Calculated properties

silver aluminium oxide (I-42d, #122), (110)-oriented surface, 5.2-Å-thick slab
functional: LDA
electron affinity: 4.68 eV